r2SCAN predicts that an O atom (bonded to 1 Ga and 2 Zn; 3.14 Å from the defect) at interstitial H (charge +1; as a hydroxyl; nearest metals Zn at 2.5 Å, Zn at 2.5 Å, In at 2.6 Å, Zn at 2.7 Å and Ga at 3.1 Å) in amorphous InGaZnO4 (a-InGaZnO4) (remark: such values missed their lab check; a learned potential made the glass; includes a lasting rearrangement of the glass) has a ¹⁷O quadrupolar coupling constant C_Q of 5.02 MHz and an asymmetry ηQ of the quadrupole coupling tensor of 0.63.